First-principles data

solid C6H17BClN (SMILES CC[N+]([BH2-]Cl)(CC)CC), molecular crystal, space group P21, 2 formula units per primitive cell / rev-vdW-DF2 / mean B-Cl bond length 1.897 Å / mean B-N bond length 1.617 Å / shortest intermolecular B-H contact 2.88 Å / shortest intermolecular H-H contact 2.26 Å / shortest intermolecular C-H contact 2.84 Å
AlH(CH3)2 adsorbed on Al-terminated RuAl(100) precovered with 3.1 (Cp) per nm², 1.61 nm² cell / r2SCAN+rVV10//rev-vdW-DF2 (remark: the same calculation in rev-vdW-DF2 missed its lab check on clean surfaces; an adsorbed state may be short-lived; the clean surface's cell may differ in width; it binds differently on the clean surface) / change in adsorption energy from the clean surface (positive if weaker) 1.09 eV